theta-aluminum(III) oxide, (100) surface plane, 5.8 Å thick film
functional: PBE+D3(BJ)
remark: doubtful: it includes the strain energy of another functional's geometry
surface energy σ: 0.90 J/m²
experimental value: Al2O3 (phase not stated): mean surface energy 0.905 J/m² (polycrystal)

Sr4CuCoN4 (C2/m, monoclinic), (100) surface plane, 6.2 Å thick film
functional: MACE-MPA-0 (machine-learned potential)
surface energy σ: 0.58 J/m²

ordered Ni2Ge0.5Si0.5 (Pmn2_1, orthorhombic), (100) surface plane, 5.6 Å thick film
functional: GGA-PBEsol
surface energy σ: 2.06 J/m²

Ca2Ti2MnO8 (C2/m), (110) surface, 15.6 Å film
functional: optB88-vdW
remark: doubtful: it includes the strain energy of another functional's geometry
surface energy σ: 1.15 J/m²

GeO2 (I41/amd), (001) surface, 4.6 Å film
functional: PBE+D3
surface energy σ: 1.91 J/m²

In2O3 (Pbcn), (010) surface, 5.5 Å film
functional: GGA-PBEsol
surface energy σ: 1.35 J/m²

orthorhombic calcium dichloride (Pnnm, orthorhombic), (010) surface plane, 12.8 Å thick film
functional: r²SCAN
surface energy σ: 0.32 J/m²

BaPtAs (P2_13, cubic), (001) surface plane, 13.4 Å thick film
functional: BLYP
remark: doubtful: it includes the strain energy of another functional's geometry
surface energy σ: 0.45 J/m²

PdNiGe (P3m1, trigonal), (11-20) surface plane, 8.1 Å thick film
functional: GGA-PBE
surface energy σ: 1.11 J/m²

In2AlSb3 (I-4m2, tetragonal), (100) surface plane, 6.8 Å thick film
functional: GGA-PBEsol
surface energy σ: 0.53 J/m²

TaNbCN (Cm, monoclinic), (010) surface plane, 4.5 Å thick film
functional: GGA-PBE
surface energy σ: 2.80 J/m²

InAlNSb (P3m1, trigonal), (11-20) surface plane, 7.8 Å thick film
functional: PET-OMAD-S (machine-learned potential)
surface energy σ: 0.19 J/m²

ZB gallium monoarsenide, (110) surface plane, 8.1 Å thick film
functional: GGA-PBEsol
remark: doubtful: it includes the strain energy of another functional's geometry
surface energy σ: 0.71 J/m²
experimental value: surface energy 0.76 J/m² (single crystal, (110) face, double cantilever beam)

TiTaGe2Si2 (C2, monoclinic), (100) surface plane, 6.4 Å thick film
functional: WC
remark: doubtful: it includes the strain energy of another functional's geometry
surface energy σ: 1.95 J/m²

rocksalt lead monosulfide, (001) surface plane, 14.8 Å thick film
functional: GGA-PBEsol
surface energy σ: 0.27 J/m²

rocksalt lanthanum monophosphide, (001) surface plane, 18.1 Å thick film
functional: GGA-PBE
surface energy σ: 0.59 J/m²

ordered Mg0.5Zn0.5O (P4/mmm, tetragonal), (110) surface plane, 6.4 Å thick film
functional: MACE-MPA-0+D3(BJ) (machine-learned potential)
surface energy σ: 1.13 J/m²

carborundum (C2/m, monoclinic), (100) surface plane, 19.9 Å thick film
functional: r2SCAN+D3(BJ)
surface energy σ: 1.66 J/m²
experimental value: SiC (phase not stated): mean surface energy 2.8 J/m² (ceramic)

sodium aurate (C2/m, monoclinic), (100) surface plane, 6.0 Å thick film
functional: MACE-MPA-0 (machine-learned potential)
surface energy σ: 0.26 J/m²

CoNiAl2 (P4/mmm, tetragonal), (110) surface plane, 5.9 Å thick film
functional: MEAM (force field)
surface energy σ: 1.49 J/m²

magnesium monoxide (Fm-3m, cubic), (110) surface plane, 6.0 Å thick film
functional: PET-OMat-S (machine-learned potential)
surface energy σ: 2.10 J/m²
experimental value: MgO (Fm-3m): surface energy 1.2 J/m² (298 K)

Ag2Cu2Al (R3m, rhombohedral), (11-20) surface plane, 5.6 Å thick film
functional: MACE-MPA-0 (machine-learned potential)
surface energy σ: 0.92 J/m²

SnPtSe4 (Imma, orthorhombic), (110) surface plane, 10.9 Å thick film
functional: r²SCAN
remark: doubtful: it includes the strain energy of another functional's geometry
surface energy σ: 0.48 J/m²

δ-tungsten mononitride, (11-20) surface plane, 5.7 Å thick film
functional: PET-OMAD-S (machine-learned potential)
surface energy σ: 1.80 J/m²